DFT-r2SCAN predicts that cubic LiNi2Al (space group Fm-3m) has a theoretical density of 5.64 g/cc, a signed distance to the hull of all other phases (positive above) of 20 meV per atom, an E_coh of 3.98 eV atom⁻¹ and a N(EF) of 0.34 per eV per atom.
DFT-r2SCAN gives orthorhombic MgGaAlO4 (space group Imma) a theoretical density of 4.43 g/cc, a signed distance to the hull of all other phases (positive above) of 35 meV per atom and an E_coh of 5.58 eV atom⁻¹.
DFT-r2SCAN gives KAg3Ru2(SO4)6 (space group P-1) a theoretical density of 3.72 g/cc, a signed distance to the hull of all other phases (positive above) of 25 meV per atom and an E_coh of 4.22 eV atom⁻¹.
DFT-r2SCAN gives hexagonal CaIr (space group P63/mmc) a theoretical density of 7.96 g/cc, a signed distance to the hull of all other phases (positive above) of 17 meV per atom, an E_coh of 5.05 eV atom⁻¹ and a N(EF) of 0.26 per eV per atom.
DFT-r2SCAN gives tetragonal CsLaCo2Ni2As4 (space group P-4m2) a theoretical density of 6.64 g/cc, an E_coh of 4.10 eV atom⁻¹ and a N(EF) of 0.46 per eV per atom.
r2SCANh gives triclinic NaCu15ZnBe7Si8Te32 (space group P1) a theoretical density of 5.49 g/cc and a signed distance to the hull of all other phases (positive above) of 34 meV per atom.
r2SCAN+rVV10 gives cubic Cs2TlBiSe3 (space group P213) a theoretical density of 5.80 g/cc, a signed distance to the hull of all other phases (positive above) of 42 meV per atom and an E_coh of 2.97 eV atom⁻¹.
r2SCAN+U predicts that TiWO4 (space group Cmmm) has a theoretical density of 7.41 g/cc and a signed distance to the hull of all other phases (positive above) of 20 meV per atom.
DFT-r2SCAN predicts that alpha-aluminum trifluoride has a theoretical density of 3.25 g/cc, a signed distance to the hull of all other phases (positive above) of -3852 meV per atom and an E_coh of 5.42 eV atom⁻¹. Experimentally, AlF3 (R-3c) has a density of 3.18 g/cm³ and a cohesive energy of 5.35 eV per atom (heats of formation).
DFT-r2SCAN gives orthorhombic AgCr2F7 (space group Imma) a theoretical density of 4.06 g/cc and an E_coh of 4.28 eV atom⁻¹.
DFT-PBEsol predicts that hexagonal Ta3AsS6 (space group P63/mcm) has a theoretical density of 7.33 g/cc, a signed distance to the hull of all other phases (positive above) of 108 meV per atom and a N(EF) of 0.20 per eV per atom.
DFT-r2SCAN gives tetragonal Ta2V4O15 (space group P4/n) a theoretical density of 5.04 g/cc, a signed distance to the hull of all other phases (positive above) of 37 meV per atom and an E_coh of 6.35 eV atom⁻¹.
DFT-r2SCAN gives monoclinic LaBiO4 (space group C2/c) a theoretical density of 7.84 g/cc, a signed distance to the hull of all other phases (positive above) of 45 meV per atom and an E_coh of 5.06 eV atom⁻¹.
r2SCAN+rVV10 gives monoclinic HfTiS6 (space group Pm) a theoretical density of 4.45 g/cc, a signed distance to the hull of all other phases (positive above) of 10 meV per atom and an E_coh of 5.02 eV atom⁻¹.
DFT-r2SCAN gives tetragonal KBa3Hf2TaO10 (space group P4/mmm) a theoretical density of 7.43 g/cc, a signed distance to the hull of all other phases (positive above) of 20 meV per atom and an E_coh of 6.65 eV atom⁻¹.
SCAN predicts that tetragonal CaWO4 (calcium tungsten oxide) (space group I41/a) has a theoretical density of 6.19 g/cc. In experiments on CaWO4 (I41/a), the density is 6 g/cm³ (scheelite, approximate).